Calculated properties

We ran GGA-PBEsol on an orthorhombic Fe3Co2(010) slab (Fmmm, #69) (slab thickness = 7.9 Å) (remark: doubtful) and found that its surface energy σ is 1.70 J m-2.
We ran RPBE on the (110) surface of HfTiN2 (P4/mmm) (4.4 Å film) (remark: doubtful: it includes the strain energy of another functional's geometry) and found that its surface energy σ is 1.08 J m-2.
When a hexagonal WRu3(0001) slab (P63/mmc, #194) (slab thickness = 8.6 Å) is calculated with WC (remark: doubtful: it includes the strain energy of another functional's geometry), the surface energy σ is 2.76 J m-2.
We ran GGA-PBEsol on the (010) surface of NiSi (Pmmn) (9.8 Å film) and found that its surface energy σ is 1.94 J m-2.
When the (010) surface of Li2TaNbO6 (Amm2) (10.0 Å film) is calculated with MACE-MPA-0 (machine-learned potential), the surface energy σ is 0.31 J m-2.
When the (001) surface of Cu5Zn2 (C2/m) (11.6 Å film) is calculated with PET-OMat-S (machine-learned potential), the surface energy σ is 1.54 J m-2.
We ran r2SCAN meta-GGA on a tetragonal LuZrSb(100) slab (I4/mmm, #139) (slab thickness = 8.5 Å) (remark: doubtful: it includes the strain energy of another functional's geometry) and found that its surface energy σ is 1.40 J m-2.
When a hexagonal MnCo(11-20) slab (P-6m2, #187) (slab thickness = 8.5 Å) is calculated with MEAM (force field), the surface energy σ is 1.79 J m-2.
We ran GGA-PBE on an orthorhombic HfZrC2(010) slab (Pmmn, #59) (slab thickness = 4.6 Å) (remark: doubtful: it includes the strain energy of another functional's geometry) and found that its surface energy σ is 1.75 J m-2.
When a hexagonal KMo3Te3(0001) slab (P63/m, #176) (slab thickness = 4.6 Å) is calculated with SevenNet-0 (machine-learned potential), the surface energy σ is 0.61 J m-2.
When an orthorhombic TiVCo2Si2(100) slab (Pmn21, #31) (slab thickness = 7.2 Å) is calculated with r2SCAN meta-GGA, the surface energy σ is 2.99 J m-2.
When an orthorhombic FeCo(010) slab (Cmmm, #65) (slab thickness = 12.1 Å) is calculated with EAM (force field), the surface energy σ is 1.77 J m-2.
When the (110) surface of TiNbSi4 (F222) (4.1 Å film) is calculated with GGA-PBE (remark: doubtful: it includes the strain energy of another functional's geometry), the surface energy σ is 2.09 J m-2.
We ran rigid-ion Morse (force field) on a 2H-CuAlO2(11-20) slab (slab thickness = 5.7 Å) and found that its surface energy σ is 1.34 J m-2.
When a rhombohedral GeC(11-20) slab (R-3m, #166) (slab thickness = 16.3 Å) is calculated with GGA-PBE, the surface energy σ is 1.30 J m-2.
We ran EAM (force field) on a hcp Ag(10-10) slab (slab thickness = 14.9 Å) and found that its surface energy σ is 0.66 J m-2. In the lab, Ag (Fm-3m) shows a mean surface energy of 1.086 J/m².
We ran GGA-PBE on an orthorhombic NiGe(100) slab (slab thickness = 8.0 Å) and found that its surface energy σ is 1.83 J m-2.
We ran revPBE on the (110) surface of Cd2SSe (P4/mmm) (5.5 Å film) (remark: doubtful: it includes the strain energy of another functional's geometry) and found that its surface energy σ is 0.01 J m-2.
When a fcc In(001) slab (slab thickness = 9.6 Å) is calculated with PET-MAD-S 1.6 (machine-learned potential), the surface energy σ is 0.40 J m-2. Measurements on In (phase not stated) find a mean surface energy of 0.674 J/m² (high temperature, printed temperature unit doubtful).
We ran PET-OMAD-S (machine-learned potential) on an orthorhombic Si3C2Ge(100) slab (Imm2, #44) (slab thickness = 9.6 Å) and found that its surface energy σ is 1.58 J m-2.
When a tetragonal BaCuTeF(100) slab (P4/nmm, #129) (slab thickness = 8.6 Å) is calculated with SevenNet-l3i5 (machine-learned potential), the surface energy σ is 0.24 J m-2.
When a ThCr2Si2-type YIr2Si2(100) slab (slab thickness = 10.0 Å) is calculated with GGA-PBE (remark: doubtful: it includes the strain energy of another functional's geometry), the surface energy σ is 2.05 J m-2.
When an orthorhombic Pt5NiGe3Si(010) slab (Amm2, #38) (slab thickness = 5.2 Å) is calculated with GGA-PBE (remark: doubtful: it includes the strain energy of another functional's geometry), the surface energy σ is 1.17 J m-2.
We ran GGA-PBEsol on an orthorhombic TiMoSi2(100) slab (Pmn21, #31) (slab thickness = 3.9 Å) and found that its surface energy σ is 2.21 J m-2.